We ran r²SCAN on a (11-20)-oriented surface of W₄C₃ in R-3m (4.5-Å-thick slab) and found that its E_vac − E_F is 4.5 eV. When ZrTiAs2Te2 in Imm2 is calculated with TM, the density of states N(E) averaged over approximately E_F ± 0.2 eV is 0.114 states/eV per atom. We ran r²SCAN on Y₃Si₄ in Cmcm and found that its lattice parameter a is 3.993 Å, its lattice constant b is 10.53 Å and its c-axis length is 13.71 Å. We ran r2SCAN+D3(BJ) on BaIrAlO₆ in P312 and found that its calculated band gap is 0.0 eV. When a neutral missing O atom (VO) (site 5 of 8) in ordered Mg₀.₃₇₅Cd₀.₂₅Zn₀.₃₇₅O in Pm (simulation box of 32 atoms) is calculated with HLE16, the calculated max. energy gap near E_F is 2.509 eV and the calculated energy gap between occupied and unoccupied states is 2.509 eV. We ran r²SCAN on FePd₇ in Fmmm and found that its density of states N(E) averaged over approximately E_F ± 0.4 eV is 0.874 states/eV per atom, its spin polarization near the Fermi level is -33.92 % and its maximum local spin moment is 3.599 μB. We ran N12 on an Au substitutional on Rh (AuRh) in YRhPdIn in F-43m (sublattice concentration 1/8) and found that its density of states N(E) averaged over approximately E_F ± 0.4 eV is 0.610 states/eV per atom. When TiMoSi in Pnma is calculated with PET-OMAD-S (machine-learned potential), the polycrystalline shear modulus in the Voigt-Reuss-Hill approximation is 106.0 GPa, the isotropic Young's modulus in the Voigt–Reuss–Hill (VRH) scheme is 266.0 GPa, the Poisson's ratio (Voigt–Reuss–Hill average) is 0.254, the polycrystalline longitudinal elastic wave velocity v_l is 7.094 km s⁻¹, the transverse sound velocity v_t of the polycrystalline aggregate is 4.072 km s⁻¹ and the θ_D from elastic constants is 547.5 K. We ran HSE on a Li substitutional on Sb (LiSb) in Sb₂Se₂Te in R-3m (sublattice concentration 1/26) (remark: doubtful: it includes the strain energy of another functional's geometry) and found that its substitution energy E_sub is -0.9 eV. When a (100)-oriented surface of bismuth phosphate in Cmcm (7.0-Å-thick slab) is calculated with HSE, the calculated smallest direct gap is 5.724 eV. We ran mBEEF on Ti₃Ta₂Nb₂N₇ in Cm and found that its density of states N(E) averaged over approximately E_F ± 0.4 eV is 0.490 states/eV per atom. We ran r2SCAN+rVV10 on a (11-20)-oriented surface of ilmenite-type calcium stannate (11.0-Å-thick slab) and found that its surface energy σ is 1.5 J/m2.